First-principles data

## Na₂SnGeBr₆ in #146
hybrid DFT (HSE06) results
computed minimum direct energy gap: 3.16 eV

## TlNbSeBr₄ in #5
DFT (r2SCAN) results
computed minimum direct energy gap: 1.95 eV

## CsBi2ClF6 in Cmcm
hybrid DFT (HSE06) results
computed minimum direct energy gap: 5.90 eV

## NaAlSiS₄ in #82
hybrid DFT (HSE06) results
computed minimum direct energy gap: 4.89 eV